compound, symmetry, functional, result
monoclinic scandium tantalate, C2/m, AM05, formation energy -3.26 eV per atom
HfSnS4, Cmmm, DFT (PBEsol), density 5.226 g/cm³; mean distance to the nearest neighbour 2.500 Å; lattice constant a 8.454 Å; lattice constant b 8.589 Å; lattice constant c 3.723 Å; mean distance from the S site to its 3 nearest neighbours 2.531 Å